Simulation summary

1. monoclinic ZrO2 (P21/c), Fe on Zr's site, charge -1, spin 5/2, about C1 symmetry, nucleus: Zr with 7 O at 2.03 to 2.31 Å, 3.83 Å from the atom with the most spin: PBEsol on HSE06 geometries (remark: hardly checked against measurements for such a metal; the isotropic part lacks core polarization) axial hyperfine parameter b of ⁹¹Zr (defined by A∥ = a + 2b) -0.52 MHz
2. hafnium zirconate (Pc, no. 7), Cu(Hf) defect, polar orthorhombic phase, Hf and Zr in alternate (001) planes, charge 0, spin 3/2, about C1 symmetry, nucleus: Zr with 7 O at 2.03 to 2.29 Å, 3.62 Å from the atom with the most spin: PBEsol on HSE06 geometries (remark: hardly checked against measurements for such a metal; a lower, rearranged state exists; the isotropic part lacks core polarization) axial hyperfine parameter b of ⁹¹Zr (defined by A∥ = a + 2b) -0.90 MHz